Computed values

Q: What does r2SCAN + a Boltzmann size-effect model give for CsCl-type AlOs (single-crystalline, (111) top surface, in-plane current with I ⟂ [10-1], specularity parameter p = 0 at all surfaces) (remark: not checked against measurements; its bulk resistivity comes from a calculation that missed its lab check)?
A: The ρ(295 K) of a square wire, w = h = 5 nm is 18.5 μΩ cm, the ρ(295 K) of a square wire, w = h = 10 nm is 12.3 μΩ cm and the ρ(295 K) of a square wire, w = h = 20 nm is 9.20 μΩ cm.